Computed values

Calculations on a C atom (in C11H24N3Zr; bonded to H, 2 C and Zr; one of 5 alike) of reacted ZrCp(NMe2)3 (turned into C11H24N3Zr (with H from the slab, on O)) on α-cristobalite SiO2(101) surface with 4.9 single silanol groups per nm² (coverage 0.61 per nm²) with PBEsol ΔSCF on r2SCAN+rVV10 geometries (remark: its lab check passed, but had no case like this; other products may be lower) yield a C 1s BE (vs. E_vac of the adsorbate-free surface, one-point calibration to experiment) of 290.40 eV.